[DFT (r2SCAN)] AgGeYb (P-62m, hexagonal): bulk modulus = 76 GPa
[DFT (r2SCAN)] As2BaNiV (I-4m2, tetragonal): bulk modulus = 68 GPa
[DFT (PBEsol)] O8Sr6Zr (Fm-3m, cubic): bulk modulus = 93 GPa
[DFT (PBEsol)] CoMg4 (Pm-3m, cubic): bulk modulus = 44 GPa
[DFT (r2SCAN)] AlB2PAs2 (Imm2): bulk modulus = 117 GPa
[DFT (PBEsol)] BaCuGa2 (Cmcm, orthorhombic): bulk modulus = 53 GPa
[SevenNet-0 (machine-learned potential)] IrNbTaTi (F-43m, cubic): bulk modulus = 238 GPa
[MACE-MPA-0 (machine-learned potential)] BCo6PbSn (F-43m, cubic): bulk modulus = 165 GPa
[hybrid DFT (HSE06)] BeSe2TeZn2 (Cm, monoclinic): bulk modulus = 61 GPa
[DFT (PBEsol)] In2Zn4Zr3 (C2/m, monoclinic): bulk modulus = 111 GPa
[SevenNet-l3i5+D3(BJ) (machine-learned potential)] Mg4ZnCdO6 (Pm): bulk modulus = 159 GPa
[DFT (r2SCAN)] In4Pd3Pt (Im-3m, cubic): bulk modulus = 140 GPa